First-principles data

Calculations on SrNbO3F in Cmc2_1 with PBEsol yield a formation energy of -3.11 eV/atom.